Computed values

Task: estimate the rev-vdW-DF2 result for the band of the umbrella of CH3 bonded to N (mixed with the antisymmetric deformation of CH3 bonded to Si; 2 modes per cell) at the reacting site after the step SiMe3* → SiMe2* + Me* (earlier: SiMe3(NMe2) dissociates at its bond to NMe2) on bare (111)-oriented Ir (computational cell 1.0 nm² in area) (remark: not checked against measurements; the product may have lower forms).
Answer: IR intensity per cell from the dynamic dipole normal to the surface 1.3 km/mol

Task: estimate the TASK result for vacant O site near the boundary between non-crystalline HfO2 and non-crystalline Al2O3 (depth in a-HfO2 = 1.9 Å, relative to interface 1) (remark: one site in one model; a metastable level in HSE06; the glass itself may hold the carrier; the defect moves or rebonds away from this site; a lower structure may be missing; the same calculation in HSE06 missed its lab check).
Answer: defect level (+2/+1) above EV of a-HfO2 5.27 eV

Q: What does rev-vdW-DF2 give for AlCl3* on I-precovered Al-terminated γ-TiAl(110) (6.6 I per nm²) (slab area 1.37 × 10⁻¹⁴ cm² per cell) (remark: the surface itself rearranges; may include a further rebuilding of the surface)?
A: The maximum Al-Cl bond length within the adsorbate is 2.13 angstrom.

Q: What does r²SCAN give for an H atom (neighbours Ga at 1.70 Å (which has 4 O), Ga at 1.75 Å (4 O); nearest O at 2.42 and 2.43 Å) at interstitial H (charge -1; as H on metal; nearest metals Ga at 1.7 Å, Ga at 1.8 Å, Ga at 2.7 Å, Ga at 2.9 Å and Zn at 3.2 Å) in In-Ga-Zn oxide (amorphous, 1:4:1 metal atomic ratio) (remark: such values missed their lab check, which had only other elements; a learned potential made the glass; usually not the lowest form at this charge)?
A: The electric quadrupole coupling constant C_Q of the ²H nucleus is 0.085 MHz and the EFG tensor asymmetry is 0.10.